* Sr6CaMg5 (Cmmm), Ca 2p core level, reference: calcium, in space group 225: DFT-r2SCAN core-electron binding energy (CEBE) measured from the Fermi level 346.17 eV, XPS binding energy shift -0.03 eV, initial-state term of the binding energy shift ΔEB 0.11 eV, final-state part of the XPS binding energy shift -0.14 eV
* Ti2AlC MAX phase, Al 2p core level, reference: aluminium, in space group 225: DFT-r2SCAN core-electron binding energy (CEBE) measured from the Fermi level 71.80 eV, XPS binding energy shift -0.90 eV, initial-state term of the binding energy shift ΔEB -1.03 eV, final-state part of the XPS binding energy shift 0.13 eV
* alpha-niobium hemicarbide (Pnma), C 1s core level, reference: graphite, in space group 194: DFT-r2SCAN core-electron binding energy (CEBE) measured from the Fermi level 282.32 eV, XPS binding energy shift -2.08 eV, initial-state term of the binding energy shift ΔEB -0.93 eV, final-state part of the XPS binding energy shift -1.15 eV
* CrB-type manganese monoboride, Mn 2p core level, reference: ferromagnetic MnP, in space group 62: DFT-r2SCAN core-electron binding energy (CEBE) measured from the Fermi level 638.60 eV, XPS binding energy shift -0.10 eV, initial-state term of the binding energy shift ΔEB -0.34 eV, final-state part of the XPS binding energy shift 0.25 eV
* tetragonal CrPd5As (P4/mmm), Pd 3d core level, reference: palladium, in space group 225: DFT-r2SCAN core-electron binding energy (CEBE) measured from the Fermi level 336.04 eV, XPS binding energy shift 0.96 eV, initial-state term of the binding energy shift ΔEB 0.42 eV, final-state part of the XPS binding energy shift 0.54 eV
* L12 scandium trialuminide, Sc 2p3/2 core level: DFT-HSE06 core-electron binding energy (CEBE) measured from the Fermi level 397.82 eV
* A15 V3Pd (Pm-3n), Pd 3d core level, reference: palladium, in space group 225: DFT-r2SCAN core-electron binding energy (CEBE) measured from the Fermi level 337.17 eV, XPS binding energy shift 2.09 eV, initial-state term of the binding energy shift ΔEB 1.71 eV, final-state part of the XPS binding energy shift 0.38 eV
* trigonal Sr2Pd12P7 (P-3), P 2p core level, reference: CoP, in space group 62: DFT-r2SCAN core-electron binding energy (CEBE) measured from the Fermi level 129.02 eV, XPS binding energy shift -0.48 eV, initial-state term of the binding energy shift ΔEB -0.22 eV, final-state part of the XPS binding energy shift -0.27 eV
* tetragonal Mo3B2 (P4/mbm), B 1s core level: DFT-HSE06 core-electron binding energy (CEBE) measured from the Fermi level 188.28 eV
* layered perovskite SRO214, Sr 3d core level, reference: strontium, in space group 225: DFT-r2SCAN core-electron binding energy (CEBE) measured from the Fermi level 132.52 eV, XPS binding energy shift -1.68 eV, initial-state term of the binding energy shift ΔEB -2.78 eV, final-state part of the XPS binding energy shift 1.10 eV
* monoclinic tantalum(IV) telluride (C2/m), Ta 4f core level, reference: tantalum, in space group 229: DFT-r2SCAN core-electron binding energy (CEBE) measured from the Fermi level 22.95 eV, XPS binding energy shift 1.35 eV, initial-state term of the binding energy shift ΔEB 1.47 eV, final-state part of the XPS binding energy shift -0.12 eV
* cubic Y3MgO (Pm-3m), Mg 2p3/2 core level: DFT-HSE06 core-electron binding energy (CEBE) measured from the Fermi level 48.58 eV
* orthorhombic LaNiIn4 (Cmcm), In 3d core level, reference: indium, in space group 139: DFT-r2SCAN core-electron binding energy (CEBE) measured from the Fermi level 443.78 eV, XPS binding energy shift -0.12 eV, initial-state term of the binding energy shift ΔEB -0.10 eV, final-state part of the XPS binding energy shift -0.02 eV
* C14 TiZn2, Zn 2p core level, reference: zinc, in space group 194: DFT-r2SCAN core-electron binding energy (CEBE) measured from the Fermi level 1021.40 eV, XPS binding energy shift -0.40 eV, initial-state term of the binding energy shift ΔEB -0.16 eV, final-state part of the XPS binding energy shift -0.24 eV
* monoclinic NiPt3Si4 (P21/m), Pt 4f core level, reference: platinum, in space group 225: DFT-r2SCAN core-electron binding energy (CEBE) measured from the Fermi level 73.12 eV, XPS binding energy shift 2.05 eV, initial-state term of the binding energy shift ΔEB 1.32 eV, final-state part of the XPS binding energy shift 0.73 eV
* Ta5Ge3 (I4/mcm), Ta 4f core level, reference: tantalum, in space group 229: DFT-r2SCAN core-electron binding energy (CEBE) measured from the Fermi level 23.01 eV, XPS binding energy shift 1.41 eV, initial-state term of the binding energy shift ΔEB 1.35 eV, final-state part of the XPS binding energy shift 0.05 eV
* hexagonal Ba3ZrRu2O9 (P63/mmc), O 1s core level, reference: IrO2, in space group 136: DFT-r2SCAN core-electron binding energy (CEBE) measured from the Fermi level 528.94 eV, XPS binding energy shift -1.06 eV, initial-state term of the binding energy shift ΔEB -1.37 eV, final-state part of the XPS binding energy shift 0.31 eV
* cubic Bi3Ru3O11 (Pn-3), Bi 4f core level, reference: bismuth, in space group 166: DFT-r2SCAN core-electron binding energy (CEBE) measured from the Fermi level 158.12 eV, XPS binding energy shift 1.12 eV, initial-state term of the binding energy shift ΔEB 0.38 eV, final-state part of the XPS binding energy shift 0.74 eV
* monoclinic Y5Si4 (P21/c), Si 2p core level, reference: silicon, in space group 227: DFT-r2SCAN core-electron binding energy (CEBE) measured from the Fermi level 97.98 eV, XPS binding energy shift -0.81 eV, initial-state term of the binding energy shift ΔEB -0.39 eV, final-state part of the XPS binding energy shift -0.42 eV
* beta-iron monoboride (Pnma), Fe 2p core level, reference: LaFePO, in space group 129: DFT-r2SCAN core-electron binding energy (CEBE) measured from the Fermi level 707.60 eV, XPS binding energy shift 0.80 eV, initial-state term of the binding energy shift ΔEB 0.83 eV, final-state part of the XPS binding energy shift -0.03 eV
* Co2FeSi (Fm-3m), Co 2p core level, reference: CoTe2, in space group 164: DFT-r2SCAN core-electron binding energy (CEBE) measured from the Fermi level 779.03 eV, XPS binding energy shift 0.97 eV, initial-state term of the binding energy shift ΔEB 1.05 eV, final-state part of the XPS binding energy shift -0.08 eV
* hexagonal Zr5Al3C (P63/mcm), C 1s core level, reference: graphite, in space group 194: DFT-r2SCAN core-electron binding energy (CEBE) measured from the Fermi level 281.74 eV, XPS binding energy shift -2.66 eV, initial-state term of the binding energy shift ΔEB -1.20 eV, final-state part of the XPS binding energy shift -1.47 eV
* hexagonal Dy3Ni13B2 (P6/mmm), B 1s core level, reference: ZrB2, in space group 191: DFT-r2SCAN core-electron binding energy (CEBE) measured from the Fermi level 187.42 eV, XPS binding energy shift -0.48 eV, initial-state term of the binding energy shift ΔEB -0.05 eV, final-state part of the XPS binding energy shift -0.43 eV
* cubic Zr3Zn3N (Fd-3m), Zr 3d5/2 core level: DFT-HSE06 core-electron binding energy (CEBE) measured from the Fermi level 177.90 eV
* Ga8As7N (F-43m), As 3d core level, reference: arsenic, in space group 166: DFT-r2SCAN core-electron binding energy (CEBE) measured from the Fermi level 40.48 eV, XPS binding energy shift -1.22 eV, initial-state term of the binding energy shift ΔEB -1.58 eV, final-state part of the XPS binding energy shift 0.36 eV
* tetragonal CaFeNiAs2 (I-4m2), As 3d core level, reference: arsenic, in space group 166: DFT-r2SCAN core-electron binding energy (CEBE) measured from the Fermi level 40.61 eV, XPS binding energy shift -1.09 eV, initial-state term of the binding energy shift ΔEB -0.92 eV, final-state part of the XPS binding energy shift -0.18 eV
* Ta2Te3 (C2/m), Ta 4f core level, reference: tantalum, in space group 229: DFT-r2SCAN core-electron binding energy (CEBE) measured from the Fermi level 22.65 eV, XPS binding energy shift 1.05 eV, initial-state term of the binding energy shift ΔEB 1.09 eV, final-state part of the XPS binding energy shift -0.04 eV
* hexagonal ScAgAl (P-6m2), Al 2p core level, reference: aluminium, in space group 225: DFT-r2SCAN core-electron binding energy (CEBE) measured from the Fermi level 71.85 eV, XPS binding energy shift -0.85 eV, initial-state term of the binding energy shift ΔEB -0.90 eV, final-state part of the XPS binding energy shift 0.05 eV
* W2C (P-31m), W 4f7/2 core level: DFT-HSE06 core-electron binding energy (CEBE) measured from the Fermi level 31.69 eV
* cubic Ca4Ir6O19 (I23), Ir 4f core level, reference: iridium, in space group 225: DFT-r2SCAN core-electron binding energy (CEBE) measured from the Fermi level 61.59 eV, XPS binding energy shift 0.79 eV, initial-state term of the binding energy shift ΔEB 0.95 eV, final-state part of the XPS binding energy shift -0.16 eV
* tetragonal ZrTiN2 (P4/mmm), Ti 2p core level, reference: titanium, in space group 194: DFT-r2SCAN core-electron binding energy (CEBE) measured from the Fermi level 454.73 eV, XPS binding energy shift 0.93 eV, initial-state term of the binding energy shift ΔEB 1.30 eV, final-state part of the XPS binding energy shift -0.37 eV
* trigonal Co2AlSi2 (P-3m1), Si 2p3/2 core level: DFT-HSE06 core-electron binding energy (CEBE) measured from the Fermi level 99.53 eV